DFT results

* Pd7BiAs2 (Fmmm): r²SCAN unit cell dimension a 5.664 Å, b lattice parameter 5.999 Å, lattice constant c 20.03 Å
* VIr3In2 (P4/mmm, tetragonal), (101)-oriented surface, slab thickness = 11.2 Å: rMS-RPBEl electron work function 4.18 eV
* Co3PdNi3 (I4mm), (100) surface, 5.0 Å film: GGA-PBEsol surface energy γ 2.41 J/m^2
* SrMg2Sn2 (P4/nmm, tetragonal): PET-OMAD-S (machine-learned potential) volume 27.3 Å³ per atom
* Ga3Al2N3Sb2 (Cm, monoclinic): GGA-PBEsol volume 17.3 Å³ per atom
* RbBeF3 (P212121, orthorhombic), (001)-oriented surface, slab thickness = 12.5 Å: HSE CBM depth below vacuum 0.53 eV
* WNi3Zn2 (P4/mmm, tetragonal), (110)-oriented surface, slab thickness = 5.6 Å: vdW-DF-cx electron work function 4.67 eV
* LiTlCl4 (C2/m, monoclinic), 2D sheet, 3-layer: rVV10 electron effective mass 0.44 m_e
* FeB4 (P63/mmc, hexagonal), Ga_B center (7-fold site), on 1 of 32 sublattice sites: GGA-PBEsol substitution energy 2.94 eV
* KFeO2 (I-42d), Mn substituting for Fe, 1 in 8: r2SCAN+rVV10 substitution energy -0.60 eV
* CdI2-type NiO2, Ir_Ni center, on 1 of 9 sublattice sites: HSE06+D3(BJ) computed energy separation between the highest filled and lowest empty states 1.020 eV, total spin magnetic moment of the cell 1 Bohr magnetons, maximum spin magnetic moment on a single atom 0.714 Bohr magnetons
* Cd2Si2P3As (C2, monoclinic): HSE volume 21.8 Å³ per atom